Computed values

compound	symmetry	case	theory	remark	result
Nb	Im-3m	Mg on Nb's site next to a vacancy of Nb, in the lowest form on its migration path	DFT (r2SCAN)	a rival form or path lies close; the same calculation in PBEsol missed its lab check	lowest principal value of the elastic dipole (positive if it expands the crystal) -10.0 eV; middle principal value of the elastic dipole (positive if it expands the crystal) -4.0 eV; highest principal value of the elastic dipole (positive if it expands the crystal) -4.0 eV
monoclinic HfO2	P21/c	La on Hf's site next to a vacancy of O, in its lowest form at each charge	hybrid DFT (HSE06)	not checked against measurements	lowest principal value of the elastic dipole (positive if it expands the crystal) (charge -1, Fermi level at the valence band top) 5.3 eV; middle principal value of the elastic dipole (positive if it expands the crystal) (charge -1, Fermi level at the valence band top) 13.8 eV; highest principal value of the elastic dipole (positive if it expands the crystal) (charge -1, Fermi level at the valence band top) 20.8 eV
ZB gallium arsenide	-	Ga_As–S_As pair, charge-state-specific ground-state geometry	hybrid DFT (HSE06)	-	lowest principal value of the elastic dipole (positive if it expands the crystal) (charge -1, Fermi level at the valence band top) 0.7 eV; middle principal value of the elastic dipole (positive if it expands the crystal) (charge -1, Fermi level at the valence band top) 1.3 eV; highest principal value of the elastic dipole (positive if it expands the crystal) (charge -1, Fermi level at the valence band top) 1.9 eV
rutile tin dioxide	-	Al_Sn–Zn_Sn pair, charge-state-specific ground-state geometry	DFT (r2SCAN)	the pair may not be bound; not checked against measurements	lowest principal value of the elastic dipole (positive if it expands the crystal) (charge -3, Fermi level at the valence band top) -10.3 eV; middle principal value of the elastic dipole (positive if it expands the crystal) (charge -3, Fermi level at the valence band top) -5.2 eV; highest principal value of the elastic dipole (positive if it expands the crystal) (charge -3, Fermi level at the valence band top) -3.1 eV
zircon-type hafnium silicate	-	Al_Si–P_Si pair, charge-state-specific ground-state geometry	hybrid DFT (HSE06)	not checked against measurements	lowest principal value of the elastic dipole (positive if it expands the crystal) (charge 0) 3.6 eV; middle principal value of the elastic dipole (positive if it expands the crystal) (charge 0) 3.6 eV; highest principal value of the elastic dipole (positive if it expands the crystal) (charge 0) 6.4 eV
cubic diamond (carbon)	-	Al_C–Ge_C pair, charge-state-specific ground-state geometry	hybrid DFT (HSE06)	the pair may not be bound	lowest principal value of the elastic dipole (positive if it expands the crystal) (charge -1, Fermi level at the valence band top) 52.8 eV; middle principal value of the elastic dipole (positive if it expands the crystal) (charge -1, Fermi level at the valence band top) 64.8 eV; highest principal value of the elastic dipole (positive if it expands the crystal) (charge -1, Fermi level at the valence band top) 64.8 eV
4H-SiC	P63mc	Mg on Si's site next to Ti on Si's site, in its lowest form at each charge	DD-r²SCAN	not checked against measurements	lowest principal value of the elastic dipole (positive if it expands the crystal) (charge -1, Fermi level at the valence band top) 13.5 eV; middle principal value of the elastic dipole (positive if it expands the crystal) (charge -1, Fermi level at the valence band top) 21.2 eV; highest principal value of the elastic dipole (positive if it expands the crystal) (charge -1, Fermi level at the valence band top) 22.4 eV
cubic yttria	-	Ge_Y–Oᵢ pair, charge-state-specific ground-state geometry	hybrid DFT (HSE06)	not checked against measurements	lowest principal value of the elastic dipole (positive if it expands the crystal) (charge +1, Fermi level at the valence band top) -7.6 eV; middle principal value of the elastic dipole (positive if it expands the crystal) (charge +1, Fermi level at the valence band top) -6.1 eV; highest principal value of the elastic dipole (positive if it expands the crystal) (charge +1, Fermi level at the valence band top) -0.7 eV
anatase TiO2	I41/amd	interstitial Be, in the lowest form on its migration path	DFT (PBEsol)	not checked against measurements	lowest principal value of the elastic dipole (positive if it expands the crystal) (charge +2, Fermi level at the valence band top) 3.9 eV; middle principal value of the elastic dipole (positive if it expands the crystal) (charge +2, Fermi level at the valence band top) 3.9 eV; highest principal value of the elastic dipole (positive if it expands the crystal) (charge +2, Fermi level at the valence band top) 6.8 eV
2H-aluminum nitride	-	Mg_Al–Zn_Al pair, charge-state-specific ground-state geometry	DFT (r2SCAN)	not checked against measurements	lowest principal value of the elastic dipole (positive if it expands the crystal) (charge 0) 6.5 eV; middle principal value of the elastic dipole (positive if it expands the crystal) (charge 0) 10.2 eV; highest principal value of the elastic dipole (positive if it expands the crystal) (charge 0) 15.2 eV
c-silicon	-	Zn_Si–Zn_Si pair, charge-state-specific ground-state geometry	DFT (r2SCAN)	the spin is unsure	lowest principal value of the elastic dipole (positive if it expands the crystal) (charge 0) -3.2 eV; middle principal value of the elastic dipole (positive if it expands the crystal) (charge 0) 5.8 eV; highest principal value of the elastic dipole (positive if it expands the crystal) (charge 0) 5.8 eV
ordered Hf₀.₅Zr₀.₅O₂	Pc	C_O–Y_Zr pair, ordered alloy, ground-state structure in each charge state	hybrid DFT (HSE06)	not checked against measurements	lowest principal value of the elastic dipole (positive if it expands the crystal) (charge -1, Fermi level at the valence band top) 5.9 eV; middle principal value of the elastic dipole (positive if it expands the crystal) (charge -1, Fermi level at the valence band top) 10.8 eV; highest principal value of the elastic dipole (positive if it expands the crystal) (charge -1, Fermi level at the valence band top) 23.0 eV
zinc-blende InP	F-43m	Pd on In's site, in its lowest form at each charge	DD-r²SCAN	the same atoms are lower as another defect; the spin is unsure	lowest principal value of the elastic dipole (positive if it expands the crystal) (charge +1, Fermi level at the valence band top) -8.2 eV; middle principal value of the elastic dipole (positive if it expands the crystal) (charge +1, Fermi level at the valence band top) -3.9 eV; highest principal value of the elastic dipole (positive if it expands the crystal) (charge +1, Fermi level at the valence band top) -3.9 eV
rutile GeO2	P42/mnm	N on O's site next to N on O's site, in its lowest form at each charge	hybrid DFT (HSE06)	not checked against measurements	lowest principal value of the elastic dipole (positive if it expands the crystal) (charge +2, Fermi level at the valence band top) 12.8 eV; middle principal value of the elastic dipole (positive if it expands the crystal) (charge +2, Fermi level at the valence band top) 17.4 eV; highest principal value of the elastic dipole (positive if it expands the crystal) (charge +2, Fermi level at the valence band top) 26.7 eV
corundum (aluminum oxide)	-	Y_Al–Zr_Al pair, charge-state-specific ground-state geometry	hybrid DFT (HSE06)	the supercell may bias an open shell's anisotropy; not checked against measurements	lowest principal value of the elastic dipole (positive if it expands the crystal) (charge -1, Fermi level at the valence band top) 35.4 eV; middle principal value of the elastic dipole (positive if it expands the crystal) (charge -1, Fermi level at the valence band top) 47.8 eV; highest principal value of the elastic dipole (positive if it expands the crystal) (charge -1, Fermi level at the valence band top) 57.4 eV
zinc blende ZnSe	F-43m	Seᵢ defect, charge-state-specific ground-state geometry	DD-r²SCAN	not checked against measurements	lowest principal value of the elastic dipole (positive if it expands the crystal) (charge 0) 9.0 eV; middle principal value of the elastic dipole (positive if it expands the crystal) (charge 0) 12.4 eV; highest principal value of the elastic dipole (positive if it expands the crystal) (charge 0) 15.1 eV